Computed values

Q: What does rMS-RPBEl give for a substitutional O impurity at the F site (site 4 of 5) in NaZr2VF11 in C2/m (substitution level 1/22) (remark: doubtful: it includes the strain energy of another functional's geometry)?
A: The substitution energy E_sub is 1.5 eV.

Task: estimate the PET-OMAD-S (machine-learned potential) result for a substitutional In impurity at the Pd site (site 2 of 4) in PtPd9Au2 in P4/mmm (substitution level 1/18).
Answer: substitution energy E_sub -1.6 eV

Q: What does HSE give for a substitutional Ta impurity at the Ti site in TiMo4 in R-3m (substitution level 1/7)?
A: The substitution energy E_sub is 0.0 eV.

Task: estimate the GGA-PBEsol result for Cd substituting for Au in CaAu2In in Fm-3m (1 in 16).
Answer: substitution energy E_sub 0.5 eV

Q: What does PET-OMat-S+D3(BJ) (machine-learned potential) give for Cl substituting for S (site 2 of 2) in Hf5S4Se6 in P-1 (1 in 8)?
A: The substitution energy E_sub is -0.4 eV.

Task: estimate the PET-MAD-S 1.6 (machine-learned potential) result for a substitutional Al impurity at the B site in CuHg2BSe4 in I-4 (substitution level 1/5).
Answer: substitution energy E_sub -2.2 eV

Task: estimate the PET-OMat-S (machine-learned potential) result for Ge substituting for Ga in Mg4In5Ga in P4/mmm (1 in 4).
Answer: substitution energy E_sub 0.3 eV

Task: estimate the r²SCAN result for Pd substituting for Al in B2 IrAl in Pm-3m (1 in 16).
Answer: substitution energy E_sub 2.5 eV

Task: estimate the r²SCAN+SOC result for a substitutional Mg impurity at the Ta site in L12 TaCo3 (substitution level 1/8).
Answer: substitution energy E_sub 2.3 eV

Q: What does HSE give for Te substituting for P (4-fold site) in MgP2 in Cmce (1 in 24) (remark: doubtful: it includes the strain energy of another functional's geometry)?
A: The substitution energy E_sub is 1.7 eV.

Task: estimate the LDA result for a substitutional Sb impurity at the Pb site (site 1 of 2) in MgPb4S5 in C2/m (substitution level 1/12) (remark: doubtful: it includes the strain energy of another functional's geometry).
Answer: substitution energy E_sub 1.5 eV

Task: estimate the HSE result for C substituting for P (site 6 of 7) in Ga4Al4P7As in Cm (1 in 21).
Answer: substitution energy E_sub 3.0 eV

Task: estimate the SevenNet-l3i5 (machine-learned potential) result for a substitutional P impurity at the S site (site 1 of 3) in Zn2SSe in Cm (substitution level 1/9).
Answer: substitution energy E_sub 1.6 eV

Task: estimate the GGA-PBEsol result for a substitutional Pb impurity at the Ti site in A15 Ti3Pt (substitution level 1/24).
Answer: substitution energy E_sub 1.2 eV

Task: estimate the MACE-MPA-0 (machine-learned potential) result for a substitutional Br impurity at the S site (site 3 of 3) in HfZrS3Te in P-3m1 (substitution level 1/18) (remark: doubtful: it includes the strain energy of another functional's geometry).
Answer: substitution energy E_sub 0.2 eV

Task: estimate the HSE result for a substitutional Pb impurity at the Al site in Ga3AlP4 in I212121 (substitution level 1/4) (remark: doubtful: it includes the strain energy of another functional's geometry).
Answer: substitution energy E_sub 3.1 eV